Task: estimate the DFT (r2SCAN) result for AgAu5Ga2 (Immm).
Answer: real part ε1 of the complex permittivity for 633 nm light -17 and imaginary relative permittivity (2nk) at 633 nm 13

Q: What does r²SCAN+rVV10 give for CaCe2Cs2Se6 (C2/m)?
A: The shortest Ce–Se bond length is 2.86 Å, the shortest Ca–Se bond length is 2.97 Å and the shortest Cs–Se bond length is 3.61 Å.

Task: estimate the DFT (r2SCAN) result for garnet-type Ca3Ge3In2O12.
Answer: C11 224 GPa, C12 82.9 GPa and C44 57.3 GPa

Q: What does DFT (r2SCAN) give for CoInZn (Pmmm)?
A: The L* value is 79, the CIELAB red-green coordinate a* is 0.00, the CIELAB b* is 5 and the chroma C* is 5.

Q: What does DFT (r2SCAN) give for As2BaF22Xe5 (Fmmm)?
A: The C11 is 19.5 GPa, the C12 is 15.3 GPa, the C13 is 13.9 GPa, the C22 is 27.8 GPa, the C23 is 12.4 GPa and the C33 is 36.6 GPa.

Q: What does DFT (r2SCAN) give for BaF12Nb2 (P1)?
A: The number of 5p electrons per barium atom in filled states is 6.0, the occupied Ba 5p band center relative to the valence band maximum is -8.32 eV, the number of 4d electrons per niobium atom in filled states is 2.1, the occupied Nb 4d band center relative to the valence band maximum is -3.24 eV, the number of 2p electrons per fluorine atom in filled states is 5.5 and the occupied F 2p band center relative to the valence band maximum is -1.63 eV.

When TiO2 (phase not stated) is measured, the refractive index is 2.5 (white pigment). When TiO2 (rutile, P42/mnm) is measured, the electronic permittivity is 7.37 (weighted mean over directions) and the size of the birefringence is 0.287 (mean value).
Task: estimate the r²SCAN shifted to the HSE06 gap result for titanium dioxide (TiO2) (Pnma).
Answer: refractive index in the long-wavelength limit 1.92, ε∞ 3.68, n(589 nm) 1.98, Δn (long-wavelength limit) 0.043, birefringence Δn at 589 nm 0.047 and Abbe number Vd 23

Q: What does DFT (r2SCAN) give for Y3ZnC (Pnma)?
A: The number of 4d electrons per yttrium atom in filled states is 2.1, the centre of gravity of the occupied Y 4d states with respect to the Fermi energy is -1.46 eV, the number of 3d electrons per zinc atom in filled states is 9.9, the centre of gravity of the occupied Zn 3d states with respect to the Fermi energy is -6.84 eV, the number of 2p electrons per carbon atom in filled states is 3.4 and the centre of gravity of the occupied C 2p states with respect to the Fermi energy is -1.74 eV.

Q: What does DFT (r2SCAN) give for Ga3La2Zn5 (Ibam)?
A: The L* value is 79, the CIELAB red-green coordinate a* is 0.00, the CIELAB b* is 1 and the chroma C* is 1.

Task: estimate the DFT (r2SCAN) result for Ba2Cu2LaO7Tl (Pmm2).
Answer: shortest Cu–O bond length 1.96 Å, shortest Tl–O bond length 2.11 Å, shortest La–O bond length 2.52 Å and shortest Ba–O bond length 2.62 Å

Task: estimate the DFT (r2SCAN) result for CaAgGa6 (P4/mmm).
Answer: ρλ figure of merit along the worst transport axis 32.6 ×10⁻¹⁶ Ω m²

Task: estimate the r²SCAN+rVV10 result for BaCl6Sn2 (C2/m).
Answer: number of 5p electrons per barium atom in filled states 6.0, occupied Ba 5p band center relative to the valence band maximum -11.74 eV, number of 5s electrons per tin atom in filled states 1.9, occupied Sn 5s band center relative to the valence band maximum -4.29 eV, number of 5p electrons per tin atom in filled states 1.4 and number of 3p electrons per chlorine atom in filled states 5.5

Task: estimate the DFT (r2SCAN) result for GeMn5Pd6 (C2/m).
Answer: shortest Pd–Ge bond length 2.66 Å and shortest Mn–Pd bond length 2.68 Å

Task: estimate the DFT (r2SCAN) result for Rb5SbO5 (C2/c).
Answer: formation energy relative to the convex hull 0.0 meV/atom, cohesive energy per atom 3.42 eV/atom, density 4.49 g/cm3 and heat of formation with spin-orbit effects included -1.553 eV/atom

Q: What does r²SCAN+rVV10 give for C24H22CuN4O4 (P-1)?
A: The hole effective density of states (Nv) at room temperature is 1.2e+20 cm⁻³, the separation of the two highest valence bands in the VBM spin channel is 0.33 eV and the energy offset to the valence-band maximum of the other spin channel is 0.07 eV.

Task: estimate the DFT (r2SCAN) result for Ir4La3Zn7 (C2/m).
Answer: hyperbolic bandwidth 0.00 eV and average interband contribution to Im(ε) in the 800–2500 nm range 45